Simulation summary

| Compound | Symmetry | Case | Functional | Remark | Result |
|---|---|---|---|---|---|
| gas-phase dissociative ionization e⁻ + InBr3(OMe2) → InBr2(OMe2)⁺ + Br + 2 e⁻ | - | - | ωB97M-V//ωB97X-D3(BJ) | not checked against measurements | thermodynamic threshold energy at 0 K 10.12 eV |
| m-HfO2 | - | As substitutional on O, on the O site with 3 Hf neighbours at a mean 2.08 Å, net spin 0 μB at charge +5 and 1 μB at charge +4, in a metastable form at charge +4 | HISS | it has rearranged away from the named sites; one charge is never the lowest (negative U); this method missed its lab check | (5+/4+) thermodynamic transition level above the valence band edge 3.40 eV; (5+/4+) thermodynamic transition level below the conduction band edge 3.18 eV |
| 2H-WSe2 | P63/mmc | interstitial Cl | HSE | - | d_NN(Cl–Se) at q = +1 2.24 angstrom; d_NN(Cl–Se) at q = -1 2.71 angstrom |
| hydrogen interstitial (H_i) in low-density amorphous InGaZnO4, density 5.53 g/cc | - | charge +1, as a hydroxyl whose O is bonded to Ga at 1.98 Å, Zn at 2.04 Å, Ga at 2.26 Å, with the next O 2.46 Å from H | r²SCAN | a learned potential made the glass; this method's wavenumbers just missed their lab check | O-H stretching frequency in the harmonic approximation 3728 cm^-1; d_O-H 0.967 angstrom; Bader charge of H 0.59 e |
| a-SiN:H with 20 at.% H (Si44N62H26 model) | - | reaction Si-N + H2S → Si-SH + H-N of one molecule with one Si-N bond, lowest found in a search over such bonds | r2SCAN on r2SCAN+rVV10 geometries | the same calculation in r2SCAN+rVV10 missed its lab check on reaction energies; the glass is a bond-switching model; includes a lasting rearrangement of the glass | reaction energy ΔE referenced to the isolated molecule and the bare glass, negative if favorable -0.71 eV |
| CsCl-type LaAg | - | r2SCAN structure | r2SCAN with spin–orbit coupling + Boltzmann transport with a constant mean free path | the same calculation in r2SCAN missed its lab check; the lattice has imaginary phonons at 295 K in one or more functionals | apparent carrier conc. n_Hall at 295 K (from magnitude of avg. R_H) 4.44 ×10²² cm⁻³; μ_H/λ at 295 K (mean free path λ in nm) 1.15 cm²/(V s) |
| non-crystalline Ga2O3 | - | Ga atom (with a share of the trapped electrons; neighbours O at 1.90, 1.92 and 1.95 Å; nearest metal Ga at 2.51 Å; 1.22 Å from the defect) at an O vacancy (charge 0; the missing O was bonded to 3 Ga; nearest metals Ga at 1.2 Å, Ga at 1.9 Å, Ga at 2.5 Å, Ga at 3.3 Å and Ga at 3.4 Å) | r2SCAN ΔSCF | not checked against measurements; a learned potential made the glass; includes a lasting rearrangement of the glass | Ga 2p core-level binding energy shift relative to the Ga average in the defect-free film -0.02 eV |
| glassy SiO2 | - | one Xe atom, at one cell's bottleneck, in a ring of 7 Si and 7 O atoms, centred 2.07 Å from the nearest atom of the undisturbed glass, closest contact Xe to O 2.79 Å | r2SCAN+rVV10 | a learned potential made the glass | hop length d over the migration barrier 4.6 angstrom; maximum net host-atom displacement Δr_max for the jump 0.8 angstrom; diffusion barrier of that individual hop from its less stable site, with coarser settings 1.91 eV; E_m of that single hop from its lower-energy site (coarser settings) 2.25 eV |
| gas-phase electron-impact dissociative ionization AlCl + e⁻ → Cl⁺ + Al + 2e⁻ | - | - | B2GP-PLYP-D3(BJ)//ωB97X-D3(BJ) | not checked against measurements | thermodynamic threshold energy at 0 K 18.04 eV |
| Ru | P63/mmc | gold as a solute on the (0001) face, unreconstructed, with the A step (close-packed, with a square microfacet), on the vicinal (01-19) surface with terraces 10.5 Å wide on average, between A and B steps in turn, one Au per 8.1 Å of step, with Au in place of a step-edge Ru atom | GGA-PBEsol | converged only to about 0.04 eV | work function change relative to the clean surface 0.07 eV |
| bare buckled-dimer Si(100), p(2×2) cell, following bromine adsorption to 8.5 × 10¹⁴ cm⁻² | - | reaction Br(g) → Br(surface), 1.18 nm² cell | rev-vdW-DF2//r2SCAN+rVV10 | r2SCAN+rVV10 missed its lab check on metals; a rebuilt layer, which a real surface needn't reach | average ΔE of reaction over the coverage range from zero to the present coverage -3.07 eV |
| HF2⁻ attack in aqueous solution that breaks the Si–Si bond of Si(OH)2-Si on a (100)-type edge of a ten-atom silicon cage passivated with hydrogen | - | 3 further explicit waters, etchant at 1 mol/L, associative path | ωB97M-V/C-PCM//B3LYP-D4 | this method missed its lab check | complexation free energy at 25 °C (reactant complex minus separated reactants) 13.3 kJ/mol; Gibbs free energy of the first transition state (Si-F bond formation and H transfer) relative to the separated reactants at 25 °C 51.2 kJ/mol; Gibbs free energy at 25 °C of adduct intermediate Int1 referenced to the infinitely separated reactants 32.2 kJ/mol; ΔG‡ of TS2 (Si–Si scission, 25 °C) measured from the separated reactants 30.4 kJ/mol; ΔG(IM2) relative to isolated reactants (bond cleaved, new group on central atom, T = 25 °C) 17.0 kJ/mol; free energy of the third transition state (3 hydrogen transfers) relative to the isolated reactants at 25 °C 29.7 kJ/mol |